rev-vdW-DF2 predicts that cyclo-C(CH2CH3)CH2CH2CH2CH2 adsorbed on Ru(10-15) has a net atoms-in-molecules (AIM) charge of the adsorbate of -0.11 e, a Δφ on adsorption at 1.35 nm² per adsorbate of -0.78 eV and a wavenumber of the stiffest harmonic adsorbate mode of 3015 1/cm.

rev-vdW-DF2 gives C2H5 adsorbed on Al/Sc-terminated Al3Sc(111) a net atoms-in-molecules (AIM) charge of the adsorbate of -0.74 e, a Δφ on adsorption at 1.16 nm² per adsorbate of -0.44 eV and a wavenumber of the stiffest harmonic adsorbate mode of 2985 1/cm.